Compound  Space group  System  Theory  Lowest zone-center optical phonon frequency (negative if imaginary) [cm⁻¹]
L12 Fe3Ga  Pm-3m  -2.4% uniaxial strain along [001]  PET-OMat-S (machine-learned potential)  177.0